First-principles data

Ti3NbCu2Al6 in R3m by r2SCAN+D3(BJ)-ATM → theoretical bandgap 0.00 eV
BaLuO6Br in P312, using the BaLuO6I cell parameters by r2SCAN+D4 → theoretical bandgap 1.43 eV
SrMoS4 in I41/a by PBEsol → theoretical bandgap 0.70 eV
LiNbOsSi in F-43m by HSE06 → theoretical bandgap 0.75 eV
Sn3PbSi2 in Imm2, on the lattice of Sn3GeSi2 by optB88-vdW → theoretical bandgap 0.00 eV
CoPtSi4 in P4/mmm by HISS+SOC → theoretical bandgap 0.00 eV
Ti3Zn2Ga in P-3m1 by AM05 → theoretical bandgap 0.00 eV
MgCd4S2Se3 in Imm2 by DD-RSH-CAM → theoretical bandgap 2.47 eV
BaAlSnH in P3m1 by r2SCAN → theoretical bandgap 0.89 eV
Au3BiSe4 in I-42m by BEEF-vdW → theoretical bandgap 0.00 eV
AlSiTe in C2/m by HSE06 → theoretical bandgap 1.50 eV
In2ZrF6 in P-3m1, -3.6% biaxial strain in the (0001) plane, other dimensions held by r2SCANh → theoretical bandgap 4.05 eV
CsMgAs in P4/nmm by rSCAN → theoretical bandgap 1.55 eV
WVN in C2/m by PBEsol → theoretical bandgap 0.00 eV
MgMoN2 in P63/mmc, +2% [0001] uniaxial strain, lateral dimensions fixed by AM05 → theoretical bandgap 0.86 eV
Co2N (dicobalt nitride) in Pnnm, shear strain of +5.4% between the [001] and [100] directions by r2SCAN → theoretical bandgap 0.00 eV
TlPF4 in C2 by HSE06 → theoretical bandgap 5.26 eV
Li2Sr2PSb in P-6m2 by HSE06 → theoretical bandgap 1.58 eV
FeCo in Amm2 by HSE06 (remark: doubtful: it relaxed to a cell whose proportions differ from the given one's by over 8%) → theoretical bandgap 0.00 eV; vs measured: FeCo (phase not stated): band gap 0 eV (metallic, no gap)
RbIBr2 (rubidium dibromoiodide) in P63/mmc by HSE06 → theoretical bandgap 3.11 eV
KNa2Au3SbP in R3m by HSE06 → theoretical bandgap 0.75 eV
LaCuAs2 in R-3m, using the LaIrAs2 cell parameters by optB88-vdW → theoretical bandgap 0.00 eV
PbCl2 (lead(II) chloride) in P21/m, (100) plane strained biaxially by +0.5% by DSH → theoretical bandgap 5.32 eV; vs measured: unstrained PbCl2 (orthorhombic, Pnma): band gap 4.86 eV (5 K, from n=1 and n=2 excitons, assumed hydrogenic, exciton series)
MoB4 (molybdenum tetraboride) in P63/mmc by HISS+SOC → theoretical bandgap 0.00 eV
Ta3V3Se4 in Amm2 by r2SCAN+rVV10 → theoretical bandgap 0.00 eV
NbNiCuIn in F-43m by HSEsol → theoretical bandgap 0.00 eV
K2AuH in R-3m by DD-PBE0 → theoretical bandgap 3.44 eV
MgCd3SeTe3 in P3m1, +1.5% [11-20] uniaxial strain, lateral dimensions fixed by HSE06 → theoretical bandgap 1.36 eV
ZrTi7C2N2 in Imm2 by r2SCAN → theoretical bandgap 0.00 eV
BaCo2F6 in P-31m, uniaxially strained by +1.6% along [11-20] by r2SCAN0 → theoretical bandgap 6.41 eV
CuAlS2 (copper aluminum disulfide) in P-4m2 by PBEsol → theoretical bandgap 1.46 eV; vs measured: CuAlS2 (chalcopyrite, I-42d): band gap 3.5 eV
YNiAuZn in R3m, +2.25% biaxial strain parallel to (0001), zero out-of-plane strain by r2SCAN+SOC → theoretical bandgap 0.00 eV